Compound  Space group  System  Theory  Remark  Result
gaseous InMe(NH2)  -  name: amido(methyl)indium  G0W0@ωB97X-D3(BJ)//ωB97X-D3(BJ)  not checked against measurements  BE of occupied level 1 (levels counted from the highest, degeneracies grouped) 7.4 eV; BE of occupied level 2 (levels counted from the highest, degeneracies grouped) 9.0 eV; BE of occupied level 3 (levels counted from the highest, degeneracies grouped) 10.0 eV; BE of occupied level 4 (levels counted from the highest, degeneracies grouped) 10.7 eV; BE of occupied level 5 (levels counted from the highest, degeneracies grouped) 13.3 eV; BE of occupied level 6 (levels counted from the highest, degeneracies grouped) 13.9 eV
hydroxylated monoclinic HfO2(-111) with 2.3×10¹⁴ cm⁻² terminal and 2.3×10¹⁴ cm⁻² bridging OH groups  -  reaction O-H* + O-Zr(OH)3* → (O)2Zr(OH)2* + H2O (condensation; following O-H* + ZrCl4 → O-ZrCl3* + HCl and then O-ZrCl3* + H2O → O-ZrCl2(OH)* + HCl and then O-ZrCl2(OH)* + H2O → O-ZrCl(OH)2* + HCl and then O-ZrCl(OH)2* + H2O → O-Zr(OH)3* + HCl; the grafted Zr is bonded to two O and one OH of the surface), 1.31 nm² cell  r2SCAN+rVV10  not checked against measurements  reaction energy including product desorption 2.10 eV; best-site reaction energy, products separated 1.97 eV; ΔE(ads. products), pre-desorption reaction energy 0.82 eV; energy needed to release the adsorbed product into the gas phase 1.28 eV
amorphous Ga2O3 (a-Ga2O3)  -  H atom (of a hydroxyl; nearest O at 0.969 and 2.55 Å; its O has Ga at 1.87 Å (which has 4 O), Ga at 2.22 Å (5 O)) at interstitial H (charge +1; as a hydroxyl; nearest metals Ga at 2.4 Å, Ga at 2.7 Å, Ga at 3.1 Å, Ga at 3.3 Å and Ga at 3.3 Å)  LAK on r2SCAN geometries  such values missed their lab check, which had only other elements; a learned potential made the glass  ²H quadrupole coupling C_Q (eQV_zz/h) 0.294 MHz; EFG asymmetry parameter η 0.07
HfZrO4 (hafnium zirconate)  Pc  complex formed by H at an interstitial site and a Mg atom occupying a Hf lattice site, net spin 1 μB at charge -2 and 0 μB at charge -3  r²SCAN  one charge is never the lowest (negative U); the pair isn't bound at some charges; one vibration describes it poorly; such barriers missed their lab check, and real ones can be far lower  classical electron-capture energy barrier from the crossing of the configuration-coordinate curves, initial charge -2 0.39 eV
amorphous multicomponent oxide with In, Ga and Zn cations in a mole ratio of 10:1:1  -  O atom (bonded to 3 In; 3.95 Å from the defect) at interstitial H (charge -1; as a hydroxyl; nearest metals Ga at 2.7 Å, Zn at 2.7 Å, In at 2.8 Å, In at 3.0 Å and In at 3.2 Å)  r²SCAN  not checked against measurements; a learned potential made the glass; it may ionize in a larger cell; metals trap two of the electrons, and in HSE06 such forms are almost never as stable as charge +1; includes a lasting rearrangement of the glass; without the cell's charged background, about 0.2 eV higher per unit of positive charge; with the core hole its sign may differ  initial-state O 1s core-level binding energy shift relative to the O average in the defect-free film -0.66 eV; initial-state ΔBE(O 1s) vs. the same atom without the defect 0.00 eV
zincblende indium(III) arsenide  F-43m  Cd atom occupying an In lattice site, charge -1  GGA-PBEsol  the host's gap nearly or wholly closes in this functional  on-site IFC of Cd (isotropic) 5.9 eV/Å²
(001)-oriented tetragonal BaTiO3 film (P4mm) sandwiched between shorted oxygen-terminated IrO2(110) electrodes  -  11 cation planes thick, ending in BaO, rutile IrO2 strained to fit the film, single domain, polarity named as it started, at the interface that the polarization points away from  r2SCAN+rVV10  not checked against measurements; the film didn't stay uniform, so its phase and any polarization are only the starting ones; an interface reacted  d(outermost film cations–first electrode plane) 1.97 angstrom; corrugation of the electrode plane nearest the film 0.07 angstrom; net Bader charge on the half of the electrode adjacent to the interface -0.84 e/nm²; mean Bader charge on the outermost oxygen atoms of the film -1.10 e; largest outward offset of the film's O from its terminal cation layer 1.26 angstrom
gaseous Y(iPr-fmd)3  -  name: tris(N,N'-diisopropylformamidinato)yttrium  PBE0-D3(BJ)//ωB97X-D3(BJ)  not checked against measurements  vertical ionization potential 6.84 eV; adiabatic ionization energy 6.66 eV